## HfZrTiS6, sheet
r2SCAN+rVV10 results
electron affinity (EA): 5.62 eV

## ScInS3, ultrathin sheet
PBEsol results
electron affinity (EA): 4.67 eV

## HfSnPtSe6, neutral Hf-on-Sn antisite in a sheet, 36-atom cell
HSE06 results
electron affinity (EA): 4.65 eV

## (100)-oriented KLi2As surface [Pmmn, #59], t_film = 8.9 Å
r2SCAN results
electron affinity (EA): 2.31 eV

## Sn2ZnO3 [Pmn21], sheet, 1 layer
r2SCAN+D3(BJ) results
electron affinity (EA): 2.98 eV

## scandium bromide, substitutional Te impurity at the Br site (Te_Br) in a sheet, substituted fraction x = 1/24
sX-LDA results
electron affinity (EA): 5.56 eV

## V2CdBr6 [C2/m, #12], ultrathin sheet, 1 layer thick
r2SCAN+D3(BJ)-ATM results
remark: not the ground state
electron affinity (EA): 3.17 eV

## (100)-oriented ordered Cd0.8Hg0.2O surface [C2/m, #12], t_film = 19.3 Å
HSE06 results
remark: doubtful
electron affinity (EA): 4.82 eV

## CdClI [P2_1/m, #11], ultrathin sheet, 1 layer thick
HSE06+D3 results
electron affinity (EA): 3.20 eV

## (001)-oriented Sr3SeTe2 surface [Immm, #71], t_film = 6.9 Å
PBEsol results
electron affinity (EA): 2.91 eV

## (0001)-oriented ordered Sn0.5Ge0.5 surface [P6_3/mmc, #194], H-passivated thin film, t = 14.1 Å
r2SCAN+D3(BJ) results
electron affinity (EA): 4.34 eV

## (100)-oriented PbSn4S5 surface [I4, #79], t_film = 4.6 Å
AM05 results
electron affinity (EA): 3.87 eV

## (110)-oriented BaHfSe3 surface [Cmcm, #63], t_film = 10.0 Å
optB88-vdW results
electron affinity (EA): 3.66 eV

## CdHg2Zn2Se5 [Imm2], (010) surface, 4.2 Å film
r2SCAN results
electron affinity (EA): 3.91 eV

## NiCO5 [P1, #1], ultrathin sheet, 1 layer thick
LDA+U results
remark: doubtful: the run may have ended in a false, metastable or unconverged electronic or spin state
electron affinity (EA): 6.08 eV

## (100)-oriented HfZrN2O surface [I4mm, #107], t_film = 6.0 Å
r2SCAN+SOC results
electron affinity (EA): 2.03 eV

## SbS2 [C2/m], sheet, 2 layers
HLE16 results
remark: doubtful
electron affinity (EA): 4.81 eV

## Bi2Sb4STe8 [Cm, #8], ultrathin sheet, 1 layer thick
SCAN+rVV10 results
electron affinity (EA): 4.47 eV

## (100)-oriented Ag2GaBO4 surface [I-4, #82], t_film = 12.1 Å
HSE03 results
electron affinity (EA): 3.98 eV

## (001)-oriented calcium peroxide surface [Immm, #71], t_film = 11.4 Å
r2SCAN results
electron affinity (EA): 1.78 eV

## (110)-oriented PbCO2Cl surface [C2/m, #12], t_film = 12.4 Å
HSE06 results
electron affinity (EA): 2.96 eV

## BiSbSe3 [Pmn2_1, #31], ultrathin sheet, 3L
rVV10 results
remark: doubtful
electron affinity (EA): 4.47 eV

## (11-20)-oriented FrYO2 surface [P6_3/mmc, #194], t_film = 5.3 Å
r2SCAN+D3(BJ) results
electron affinity (EA): 1.04 eV

## (010)-oriented Zr2NiS4 surface [Cm, #8], t_film = 3.6 Å
HSE06 results
electron affinity (EA): 4.22 eV

## Li2O [P42/mnm], (001) surface, 9.2 Å film
optB88-vdW results
electron affinity (EA): 2.14 eV

## (010)-oriented Ba2GeO2Te2 surface [P2_1/m, #11], t_film = 6.4 Å
PBEsol results
electron affinity (EA): 3.08 eV

## (001)-oriented Tl2ZnF4 surface [I4/mmm, #139], t_film = 13.8 Å
LDA results
electron affinity (EA): 2.69 eV

## (001)-oriented CsHg2GaSe4 surface [I222, #23], t_film = 9.1 Å
HSE06 results
electron affinity (EA): 3.43 eV

## MnGeCl4 [C2/m, #12], ultrathin sheet, 2L
HSE06 results
electron affinity (EA): 3.34 eV

## Mg2CdZnSe4 [Cm], (010) surface, 6.3 Å film
LDA results
electron affinity (EA): 3.84 eV

## SnTiO3, neutral Ti vacancy defect (v_Ti) in a sheet, 30 atoms per supercell
PBEsol results
electron affinity (EA): 5.18 eV

## ordered W0.5Mo0.5O3 [Pm, #6], ultrathin sheet, 1 layer thick
HSE06 results
remark: doubtful
electron affinity (EA): 6.80 eV